* 4H-carborundum (P6$_3$mc), As-on-Si substitution adjacent to a S-on-C substitution, 4H polytype, charge +1, on the Si site with 4 C at 1.89 to 1.90 Å and the C site with 4 Si at 1.88 to 1.90 Å, atom: S with 3 Si at 2.14 Å and 1 As at 2.67 Å, part of the defect: HSE06 ΔSCF on r2SCAN geometries (remark: such values missed their lab check, which had only other elements) S 2p binding energy minus that of sulfur substituting for carbon in charge state +2 -1.26 eV
* monoclinic hafnium(IV) oxide (P2$_1$/c), S-on-O substitution adjacent to a Sn-on-Hf substitution, charge -2, on the O site with 3 Hf at 2.04 to 2.14 Å, atom: S with 4 Hf at 2.38 to 3.13 Å, 1 Sn at 2.65 Å and 8 O at 2.65 to 3.04 Å, part of the defect: r2SCAN ΔSCF (remark: such values missed their lab check, which had only other elements) S 2p binding energy minus that of sulfur substituting for oxygen in charge state 0 -0.53 eV, initial-state component of the S 2p XPS chemical shift, referenced to sulfur substituting for oxygen in the 0 charge state -0.37 eV, S 2p XPS shift due to final-state effects (referenced to sulfur substituting for oxygen in the 0 charge state) -0.16 eV